## Ba2Ca2P2S in I4/mmm, holes
HSE06 with spin–orbit coupling results
Seebeck coefficient at 900 K and a carrier concentration of 1e+18 cm⁻³: 658 μV/K
Seebeck coefficient at 900 K and a carrier concentration of 1e+19 cm⁻³: 498 μV/K
Seebeck coefficient at 900 K and a carrier concentration of 1e+20 cm⁻³: 302 μV/K
Seebeck coefficient at 900 K and a carrier concentration of 1e+21 cm⁻³: 129 μV/K

## monoclinic MgSnP2O8 in C2/m, #12, p-type transport
HSE06 with spin–orbit coupling results
Seebeck coefficient at 900 K and a carrier concentration of 1e+18 cm⁻³: 790 μV/K
Seebeck coefficient at 900 K and a carrier concentration of 1e+19 cm⁻³: 592 μV/K
Seebeck coefficient at 900 K and a carrier concentration of 1e+20 cm⁻³: 393 μV/K
Seebeck coefficient at 900 K and a carrier concentration of 1e+21 cm⁻³: 195 μV/K

## tetragonal ordered BeSe0.5S0.5 in I-42d, #122, p-type transport
r²SCAN with spin–orbit coupling results
Seebeck coefficient at 900 K and a carrier concentration of 1e+18 cm⁻³: 705 μV/K
Seebeck coefficient at 900 K and a carrier concentration of 1e+19 cm⁻³: 508 μV/K
Seebeck coefficient at 900 K and a carrier concentration of 1e+20 cm⁻³: 314 μV/K
Seebeck coefficient at 900 K and a carrier concentration of 1e+21 cm⁻³: 149 μV/K

## α′-Ga2S3 in Cc, #9, free carriers (electrons)
HSE06 with spin–orbit coupling results
Seebeck coefficient at 900 K and a carrier concentration of 1e+18 cm⁻³: -506 μV/K
Seebeck coefficient at 900 K and a carrier concentration of 1e+19 cm⁻³: -315 μV/K
Seebeck coefficient at 900 K and a carrier concentration of 1e+20 cm⁻³: -171 μV/K
Seebeck coefficient at 900 K and a carrier concentration of 1e+21 cm⁻³: -93 μV/K

## tetragonal CuHfGe in I4/mmm, #139, p-type transport
HSE06 with spin–orbit coupling results
Seebeck coefficient at 900 K and a carrier concentration of 1e+18 cm⁻³: -3 μV/K
Seebeck coefficient at 900 K and a carrier concentration of 1e+19 cm⁻³: -3 μV/K
Seebeck coefficient at 900 K and a carrier concentration of 1e+20 cm⁻³: -3 μV/K
Seebeck coefficient at 900 K and a carrier concentration of 1e+21 cm⁻³: -3 μV/K

## orthorhombic ZrSrSe3 in Pnma, #62, p-type transport
HSE06 with spin–orbit coupling results
Seebeck coefficient at 900 K and a carrier concentration of 1e+18 cm⁻³: 294 μV/K
Seebeck coefficient at 900 K and a carrier concentration of 1e+19 cm⁻³: 352 μV/K
Seebeck coefficient at 900 K and a carrier concentration of 1e+20 cm⁻³: 181 μV/K
Seebeck coefficient at 900 K and a carrier concentration of 1e+21 cm⁻³: 66 μV/K

## Be2(BO3)(OH)·H2O in P1, holes
r²SCAN with spin–orbit coupling results
remark: The holes are so heavy that they may hop rather than move in bands, which the calculation assumes
Seebeck coefficient at 900 K and a carrier concentration of 1e+18 cm⁻³: 859 μV/K
Seebeck coefficient at 900 K and a carrier concentration of 1e+19 cm⁻³: 661 μV/K
Seebeck coefficient at 900 K and a carrier concentration of 1e+20 cm⁻³: 462 μV/K
Seebeck coefficient at 900 K and a carrier concentration of 1e+21 cm⁻³: 263 μV/K

## monoclinic CsNa2Cl3·2H2O in C2/c, #15, p-type transport
r²SCAN with spin–orbit coupling results
Seebeck coefficient at 900 K and a carrier concentration of 1e+18 cm⁻³: 780 μV/K
Seebeck coefficient at 900 K and a carrier concentration of 1e+19 cm⁻³: 582 μV/K
Seebeck coefficient at 900 K and a carrier concentration of 1e+20 cm⁻³: 383 μV/K
Seebeck coefficient at 900 K and a carrier concentration of 1e+21 cm⁻³: 179 μV/K

## monoclinic InLaGeS4 in P21, #4, free carriers (electrons)
r²SCAN with spin–orbit coupling results
Seebeck coefficient at 900 K and a carrier concentration of 1e+18 cm⁻³: -687 μV/K
Seebeck coefficient at 900 K and a carrier concentration of 1e+19 cm⁻³: -489 μV/K
Seebeck coefficient at 900 K and a carrier concentration of 1e+20 cm⁻³: -291 μV/K
Seebeck coefficient at 900 K and a carrier concentration of 1e+21 cm⁻³: -98 μV/K

## orthorhombic ZrScCuS4 in Imma, #74, p-type transport
HSE06 with spin–orbit coupling results
Seebeck coefficient at 900 K and a carrier concentration of 1e+18 cm⁻³: 314 μV/K
Seebeck coefficient at 900 K and a carrier concentration of 1e+19 cm⁻³: 481 μV/K
Seebeck coefficient at 900 K and a carrier concentration of 1e+20 cm⁻³: 294 μV/K
Seebeck coefficient at 900 K and a carrier concentration of 1e+21 cm⁻³: 122 μV/K

## monoclinic BiSrO3 in C2/c, #15, free carriers (electrons)
r²SCAN with spin–orbit coupling results
remark: The undoped crystal's own electrons and holes change the coefficient by 10 μV/K or more up to 10¹⁸ per cm³ at 900 K, and the second set's often at heavier doping and lower temperature too. Those values hang on the gap, and on giving electrons and holes the same relaxation time. r2SCAN usually makes a gap too narrow. HSE06 gives these bands a gap of 1.29 eV
Seebeck coefficient at 900 K and a carrier concentration of 1e+18 cm⁻³: -360 μV/K
Seebeck coefficient at 900 K and a carrier concentration of 1e+19 cm⁻³: -399 μV/K
Seebeck coefficient at 900 K and a carrier concentration of 1e+20 cm⁻³: -219 μV/K
Seebeck coefficient at 900 K and a carrier concentration of 1e+21 cm⁻³: -80 μV/K

## Ca2PN3 in Cmce, holes
HSE06 with spin–orbit coupling results
Seebeck coefficient at 900 K and a carrier concentration of 1e+18 cm⁻³: 699 μV/K
Seebeck coefficient at 900 K and a carrier concentration of 1e+19 cm⁻³: 501 μV/K
Seebeck coefficient at 900 K and a carrier concentration of 1e+20 cm⁻³: 304 μV/K
Seebeck coefficient at 900 K and a carrier concentration of 1e+21 cm⁻³: 120 μV/K

## tetragonal Tb2Ba3O5Cl2 in I4/mmm, #139, free carriers (electrons)
HSE06 results
Seebeck coefficient at 900 K and a carrier concentration of 1e+18 cm⁻³: -593 μV/K
Seebeck coefficient at 900 K and a carrier concentration of 1e+19 cm⁻³: -396 μV/K
Seebeck coefficient at 900 K and a carrier concentration of 1e+20 cm⁻³: -207 μV/K
Seebeck coefficient at 900 K and a carrier concentration of 1e+21 cm⁻³: -72 μV/K

## orthorhombic HfTe5 in Cmcm, #63, free carriers (electrons)
HSE06 with spin–orbit coupling results
Seebeck coefficient at 900 K and a carrier concentration of 1e+18 cm⁻³: -68 μV/K
Seebeck coefficient at 900 K and a carrier concentration of 1e+19 cm⁻³: -93 μV/K
Seebeck coefficient at 900 K and a carrier concentration of 1e+20 cm⁻³: -212 μV/K
Seebeck coefficient at 900 K and a carrier concentration of 1e+21 cm⁻³: -114 μV/K

## BaTa6O16 in Amm2, holes
r²SCAN with spin–orbit coupling results
Seebeck coefficient at 900 K and a carrier concentration of 1e+18 cm⁻³: 751 μV/K
Seebeck coefficient at 900 K and a carrier concentration of 1e+19 cm⁻³: 553 μV/K
Seebeck coefficient at 900 K and a carrier concentration of 1e+20 cm⁻³: 355 μV/K
Seebeck coefficient at 900 K and a carrier concentration of 1e+21 cm⁻³: 168 μV/K

## AgAlSeS in I212121, holes
r²SCAN with spin–orbit coupling results
Seebeck coefficient at 900 K and a carrier concentration of 1e+18 cm⁻³: 809 μV/K
Seebeck coefficient at 900 K and a carrier concentration of 1e+19 cm⁻³: 610 μV/K
Seebeck coefficient at 900 K and a carrier concentration of 1e+20 cm⁻³: 412 μV/K
Seebeck coefficient at 900 K and a carrier concentration of 1e+21 cm⁻³: 218 μV/K